Calculated properties

HgZnSSe [P3m1], (112̄0) surface plane, 6.2 Å thick film
functional: PBE+D3(BJ)
remark: doubtful: it includes the strain energy of another functional's geometry
surface energy: 0.40 J/m2

SnAgAu₂ [Cmcm], (001) surface plane, 7.4 Å thick film
functional: optB88-vdW
remark: doubtful: it includes the strain energy of another functional's geometry
surface energy: 0.59 J/m2

Al₂GeSiO₇ [Cm], (010) surface plane, 11.8 Å thick film
functional: SCAN
remark: doubtful: it includes the strain energy of another functional's geometry
surface energy: 1.95 J/m2

NbTaCN [P3m1], (112̄0) surface plane, 6.0 Å thick film
functional: MACE-MPA-0 (machine-learned potential)
surface energy: 2.35 J/m2

Al₅Ag [C2/m], (100) surface plane, 21.2 Å thick film
functional: PW91
remark: doubtful: it includes the strain energy of another functional's geometry
surface energy: 0.78 J/m2

NbTiB₂ [Amm2], (010) surface plane, 9.8 Å thick film
functional: PBEsol
surface energy: 3.81 J/m2

GeSe₂O₆ [P2₁/c], (010) surface plane, 7.0 Å thick film
functional: PET-OMAD-S (machine-learned potential)
surface energy: 0.69 J/m2

InRbTe₂ [I4/mcm], (101) surface plane, 8.5 Å thick film
functional: PBEsol
surface energy: 0.33 J/m2